Calculated properties

Crystal; Space group; Case; Method; Remark; A_iso(¹²¹Sb) [MHz]; ¹²¹Sb dipolar hyperfine coupling T (A∥ = a_iso + 2T) [MHz]
diamond-cubic Ge; Fd-3m; Sb on Ge's site next to a vacancy of Ge, at the measured lattice, charge 0, spin 1/2, about Cs symmetry, nucleus: Sb with 3 Ge at 2.64 to 2.66 Å, part of the defect, 3.56 Å from the atom with the most spin; r²SCAN on HSE06 geometries; "the isotropic part lacks core polarization; in a test radical the isotropic part was over 25% off the all-electron value"; 388; -15.2